Crystal; Theory; Remark; Result
gas-phase reaction NbCl5 + NH3 → NbCl4(NH2) + HCl; CCSD(T)//PBE0-D3(BJ); not checked against measurements; reaction enthalpy at 298 K 12.2 kJ/mol
gaseous O; ωB97M-V//ωB97X-D3(BJ); -; ground-state spin multiplicity 3